the asymmetric 61.9° grain boundary (1 -5 5)/(-7 -1 1) (Σ17) in L12 Ni3Si was studied in RPBE (remark: not checked against measurements), where its GB energy equals 0.92 J/m².
Within RPBE, the Σ9 (5 5 11)/(1 1 13) asymmetric tilt CSL boundary about the [1-10] axis in fcc Cu (remark: the same calculation in r2SCAN missed its lab check; may depend on the cell's size) is found to have a GB energy of 0.554 J/m².
Within RPBE, a (30-34) twin boundary in MoP with the WC structure (remark: not checked against measurements) is found to have a GB energy of 1.314 J/m².
Within DFT-HSE06, the Σ11 (113)[1-10] symmetric tilt grain boundary in diamond-cubic Si (remark: not checked against measurements) is found to have a GB energy of 0.425 J/m².
the Σ65 (740)[001] symmetric tilt grain boundary in fcc Al was studied in DFT-r2SCAN (remark: this method missed its lab check), where its GB energy equals 0.665 J/m² and its excess volume per unit interface area equals 0.47 angstrom.
the Σ31 (651)[-111] symmetric tilt grain boundary in bcc Mo was studied in DFT-PBEsol (remark: the same calculation in r2SCAN missed its lab check), where its GB energy equals 1.765 J/m².
Within DFT-r2SCAN, the Σ19 (532)[-111] symmetric tilt grain boundary in bcc W (remark: this method missed its lab check) is found to have a GB energy of 2.298 J/m² and an excess volume per unit interface area of 0.25 angstrom.
the (011) twin boundary in monoclinic ZrO<sub>2</sub> was studied in DFT-r2SCAN (remark: not checked against measurements; may depend on the cell's size), where its GB energy equals 0.606 J/m² and its interfacial excess volume per unit area equals -0.15 angstrom.
Within DFT-r2SCAN, the Σ41 (540)[001] symmetric tilt grain boundary in fcc Au (remark: this method missed its lab check; may depend on the cell's size; sensitive to the k-points) is found to have a GB energy of 0.249 J/m² and an interfacial excess volume per unit area of 0.18 angstrom.
the Σ59 (553)[1-10] symmetric tilt grain boundary in rock-salt HfN was studied in DFT-r2SCAN (remark: not checked against measurements; a lower structure may exist; may depend on the cell's size), where its GB energy equals 1.737 J/m² and its excess volume per unit interface area equals 0.51 angstrom.
the (332) symmetric tilt grain boundary with tilt axis [1-10] in C11b MoSi<sub>2</sub> was studied in DFT-PBEsol (remark: not checked against measurements), where its GB energy equals 1.829 J/m².
Within RPBE, Σ5 (310) symmetric tilt boundary with [001] tilt axis in face-centered cubic silver (remark: the same calculation in r2SCAN missed its lab check) is found to have a GB energy of 0.435 J/m².
Within DFT-r2SCAN, the (203)[010] symmetric tilt grain boundary in C11b WSi2 (remark: not checked against measurements; a lower structure may exist) is found to have a GB energy of 2.133 J/m² and an excess volume per unit interface area of 0.28 angstrom.
Within DFT-r2SCAN, the asymmetric 95° grain boundary (-1 -1 0)/(-1 0 1) in FeB-type TiSi (remark: not checked against measurements; may depend on the cell's size) is found to have a GB energy of 1.62 J/m².
the Σ17 (410)[001] symmetric tilt grain boundary in rock-salt TiN was studied in DFT-r2SCAN (remark: not checked against measurements), where its GB energy equals 2.145 J/m² and its excess volume per unit interface area equals 1.28 angstrom.
Within DFT-PBEsol, the Σ51 (117)[1-10] symmetric tilt grain boundary in diamond-cubic Ge (remark: not checked against measurements; may depend on the cell's size) is found to have a GB energy of 0.435 J/m².
the Σ5 (310)[001] symmetric tilt grain boundary in fluorite CoSi2 was studied in DFT-PBEsol (remark: not checked against measurements; may include another fault beside the boundary; a lower structure may exist), where its GB energy equals 1.173 J/m².
Within DFT-r2SCAN, the (21-32) twin boundary in AlB2-type TiB2 (remark: not checked against measurements) is found to have a GB energy of 3.618 J/m² and an excess volume per unit interface area of 0.26 angstrom.
the Σ65 (11 3 0)[001] symmetric tilt grain boundary in bcc Ta was studied in DFT-r2SCAN (remark: this method missed its lab check), where its GB energy equals 1.529 J/m² and its excess volume per unit interface area equals 0.21 angstrom.
the Σ5 (001) twist grain boundary in rock-salt MgO was studied in DFT-PBEsol (remark: not checked against measurements), where its GB energy equals 1.717 J/m².
hcp-Re symmetric tilt GB, GB plane (20-25), tilt axis [1-210] was studied in RPBE (remark: the same calculation in r2SCAN missed its lab check; a lower structure may exist), where its GB energy equals 1.198 J/m².
hcp-Ru symmetric tilt GB, GB plane (10-11), tilt axis [1-210] was studied in DFT-r2SCAN (remark: this method missed its lab check), where its GB energy equals 0.590 J/m² and its interfacial excess volume per unit area equals 0.06 angstrom.
Within DFT-PBEsol, the 78.6° [110] (0 0 1)/(-7 7 2) asymmetric tilt grain boundary in CsCl-type NiAl (remark: not checked against measurements) is found to have a GB energy of 1.09 J/m².
the Σ3 (111)[1-10] symmetric tilt grain boundary in bcc Fe was studied in DFT-PBEsol (remark: the same calculation in r2SCAN missed its lab check; a lower structure may exist; the boundary has opposed moments), where its GB energy equals 1.898 J/m².